Calculated properties

[PBEsol] ordered Mg0.4Cd0.2Zn0.4S (I-4m2), As_S (next to 2 Cd and 2 Mg), site fraction 1/25: total spin moment m_s of the cell = 1 Bohr magnetons, largest single-site spin moment (m_max) = 0.326 Bohr magnetons